Calculations on SiGe [P63/mmc] with SCAN yield an atomic volume of 17.7 A^3/atom.